Simulation summary

Crystal & Case & Method & Remark & Result \\
\hline
low-density a-InGaZnO4 (ρ = 5.53 g/cm³) & In atom (bonded to 6 O at 2.16 to 2.32 Å), melt-quench model no. 2, without defects & r2SCAN & such values missed their lab check, which had only other elements; a learned potential made the glass & ¹¹⁵In quadrupole coupling C_Q (eQV_zz/h) 120 MHz; EFG asymmetry parameter η 0.61 \\
amorphous In-Ga-Zn oxide (In:Ga:Zn = 3:1:1) & In atom (bonded to 5 O; 2.99 Å from the defect) at interstitial H (charge -1; as a hydroxyl; nearest metals Ga at 2.5 Å, In at 2.7 Å, In at 3.0 Å, In at 3.0 Å and In at 3.3 Å) & LAK on r2SCAN geometries & such values missed their lab check, which had only other elements; a learned potential made the glass; it may ionize in a larger cell; metals trap two of the electrons, and in HSE06 such forms are almost never as stable as charge +1; includes a lasting rearrangement of the glass & ¹¹⁵In quadrupole coupling C_Q (eQV_zz/h) 188 MHz \\
amorphous In-Zn oxide (In:Zn = 1:1) & In atom (bonded to 6 O at 2.09 to 2.28 Å), defect-free, quenched sample 3 & HSE06 on r2SCAN geometries & such values missed their lab check, which had only other elements; a learned potential made the glass; the sign means little, as η is near 1 & ¹¹⁵In quadrupole coupling C_Q (eQV_zz/h) -128 MHz \\
a-InGaZnO (In:Ga:Zn = 2:1:1) & In atom (bonded to 6 O; 3.60 Å from the defect) at interstitial H (charge -1; as a hydroxyl; nearest metals Zn at 2.4 Å, Ga at 2.9 Å, In at 2.9 Å, In at 2.9 Å and In at 3.0 Å) & HSE06 on r2SCAN geometries & such values missed their lab check, which had only other elements; a learned potential made the glass; it may ionize in a larger cell; metals trap two of the electrons, and in HSE06 such forms are almost never as stable as charge +1 & ¹¹⁵In quadrupole coupling C_Q (eQV_zz/h) 238 MHz \\
amorphous In-Ga oxide (In:Ga = 3:1) & In atom (with a share of the trapped electrons; neighbours O at 2.20, 2.24 and 2.30 Å; nearest metal In at 2.89 Å; 1.87 Å from the defect) at an O vacancy (charge 0; the missing O was bonded to 4 In; nearest metals In at 1.9 Å, In at 2.1 Å, In at 2.3 Å, In at 3.0 Å and Ga at 3.2 Å) & LAK on r2SCAN geometries & such values missed their lab check, which had only other elements; a learned potential made the glass; it may ionize in a larger cell & ¹¹⁵In quadrupole coupling C_Q (eQV_zz/h) -370 MHz; EFG asymmetry parameter η 0.33 \\
amorphous In-Ga-Zn oxide (In:Ga:Zn = 2:1:3) & In atom (with a share of the trapped electrons; neighbours O at 2.20, 2.28 and 2.34 Å; nearest metal Ga at 3.21 Å; 1.92 Å from the defect) at an O vacancy (charge 0; the missing O was bonded to 2 In, 1 Ga and 1 Zn; nearest metals In at 1.9 Å, In at 2.2 Å, Ga at 2.4 Å, Zn at 3.0 Å and Zn at 3.4 Å) & r2SCAN & such values missed their lab check, which had only other elements; a learned potential made the glass; includes a lasting rearrangement of the glass & ¹¹⁵In quadrupole coupling C_Q (eQV_zz/h) -276 MHz; EFG asymmetry parameter η 0.57 \\
a-InGaZnO (In:Ga:Zn = 4:2:3) & In atom (bonded to 6 O; 3.99 Å from the defect) at interstitial H (charge -1; as H on metal; nearest metals In at 1.8 Å, Zn at 2.3 Å, In at 2.8 Å, Zn at 3.0 Å and Zn at 3.1 Å) & LAK on r2SCAN geometries & such values missed their lab check, which had only other elements; a learned potential made the glass; usually not the lowest form at this charge & ¹¹⁵In quadrupole coupling C_Q (eQV_zz/h) -126 MHz \\
amorphous indium-zinc oxide (2:1 In:Zn) & In atom (bonded to 5 O; to 6 O without the defect; 3.93 Å from the defect) at an O vacancy holding two H (charge 0; as two H on metals; the missing O was bonded to 4 In; nearest metals In at 2.1 Å, In at 2.2 Å, In at 2.7 Å, In at 3.0 Å and In at 3.5 Å) & LAK on r2SCAN geometries & such values missed their lab check, which had only other elements; a learned potential made the glass; the structure isn't a minimum in HSE06 & ¹¹⁵In quadrupole coupling C_Q (eQV_zz/h) 188 MHz \\
amorphous indium-gallium oxide (1:2 In:Ga) & In atom (with a share of the trapped electrons; neighbours O at 2.07, 2.08, 2.11 and 2.19 Å; nearest metal In at 3.15 Å; 3.18 Å from the defect) at interstitial H (charge -1; as a hydroxyl; nearest metals In at 2.4 Å, In at 2.7 Å, In at 2.7 Å, In at 2.8 Å and In at 3.0 Å) & LAK on r2SCAN geometries & such values missed their lab check, which had only other elements; a learned potential made the glass; it may ionize in a larger cell; metals trap two of the electrons, and in HSE06 such forms are almost never as stable as charge +1; includes a lasting rearrangement of the glass & ¹¹⁵In quadrupole coupling C_Q (eQV_zz/h) -220 MHz; EFG asymmetry parameter η 0.46 \\
a-InGaZnO (In:Ga:Zn = 3:1:2) & In atom (bonded to 4 O at 1.99 to 2.05 Å), melt-quench model no. 5, without defects & r2SCAN & such values missed their lab check, which had only other elements; a learned potential made the glass & ¹¹⁵In quadrupole coupling C_Q (eQV_zz/h) 146 MHz; EFG asymmetry parameter η 0.83 \\
a-InGaZnO (In:Ga:Zn = 10:1:1) & In atom (bonded to 6 O at 2.09 to 2.37 Å), melt-quench model no. 1, without defects & LAK on r2SCAN geometries & such values missed their lab check, which had only other elements; a learned potential made the glass & ¹¹⁵In quadrupole coupling C_Q (eQV_zz/h) -215 MHz \\
amorphous indium-gallium oxide (1:1 In:Ga) & In atom (bonded to 5 O; 3.75 Å from the defect) at an O vacancy holding one H (charge +1; as H on metal; the missing O was bonded to 2 In and 2 Ga; nearest metals In at 2.2 Å, Ga at 2.4 Å, Ga at 2.4 Å, In at 2.8 Å and Ga at 3.4 Å) & LAK on r2SCAN geometries & such values missed their lab check, which had only other elements; a learned potential made the glass; the sign means little, as η is near 1 & ¹¹⁵In quadrupole coupling C_Q (eQV_zz/h) -269 MHz \\
amorphous In2O3 & In atom (bonded to 6 O; 3.24 Å from the defect) at interstitial H (charge -1; as a hydroxyl; nearest metals In at 2.6 Å, In at 2.7 Å, In at 3.0 Å, In at 3.2 Å and In at 3.2 Å) & r2SCAN & such values missed their lab check, which had only other elements; a learned potential made the glass; it may ionize in a larger cell; metals trap two of the electrons, and in HSE06 such forms are almost never as stable as charge +1; includes a lasting rearrangement of the glass & ¹¹⁵In quadrupole coupling C_Q (eQV_zz/h) 123 MHz; EFG asymmetry parameter η 0.41 \\
a-InGaZnO (In:Ga:Zn = 4:1:1) & In atom (bonded to 6 O; 2.83 Å from the defect) at an O vacancy holding two H (charge +2; as one H on metal and a hydroxyl; the missing O was bonded to 2 In, 1 Ga and 1 Zn; nearest metals In at 1.6 Å, Ga at 2.4 Å, In at 2.5 Å, Zn at 2.8 Å and In at 3.7 Å) & LAK on r2SCAN geometries & such values missed their lab check, which had only other elements; a learned potential made the glass & ¹¹⁵In quadrupole coupling C_Q (eQV_zz/h) 176 MHz \\
a-InGaZnO (In:Ga:Zn = 3:2:1) & In atom (with a share of the trapped electrons; neighbours O at 2.20, 2.22, 2.23, 2.41 and 2.61 Å; nearest metal Ga at 2.82 Å; 6.3 Å from the defect) at an O vacancy holding one H (charge -1; as H on metal; the missing O was bonded to 3 In and 1 Ga; nearest metals Ga at 2.0 Å, In at 2.3 Å, In at 2.3 Å, In at 2.8 Å and Zn at 3.5 Å) & LAK on r2SCAN geometries & such values missed their lab check, which had only other elements; a learned potential made the glass; it may ionize in a larger cell; metals trap two of the electrons, and in HSE06 such forms are almost never as stable as charge +1; includes a lasting rearrangement of the glass & ¹¹⁵In quadrupole coupling C_Q (eQV_zz/h) 232 MHz; EFG asymmetry parameter η 0.86 \\
a-InGaZnO (In:Ga:Zn = 2:3:1) & In atom (bonded to 5 O at 2.04 to 2.20 Å), melt-quench model no. 1, without defects & r2SCAN & such values missed their lab check, which had only other elements; a learned potential made the glass & ¹¹⁵In quadrupole coupling C_Q (eQV_zz/h) 260 MHz; EFG asymmetry parameter η 0.72 \\